r²SCAN ΔSCF on r²SCAN+rVV10 geometries run on hydroxylated wz-ZnO(0001) (5.6 μ-OH nm⁻²), surface Zn atom (bonded to 3 O; 1.3 Å below the adsorbate-free surface's top heavy atom) beside reacted AlEt3 (split into C4H10Al (on O) and C2H5 (on Zn)), coverage = 0.92/nm2 (remark: its lab check passed, but had no case like this; the slab has an unscreened polarization field; the slab's own field lowers the top's lines by roughly 0.2 eV against the substrate's; its calibration, in a metal, may not carry over; other products may be lower) finished: Zn 2p3/2 core-level binding energy (CLBE, from the surface's pre-adsorption vacuum level, aligned to one measured peak) = 1024.53 eV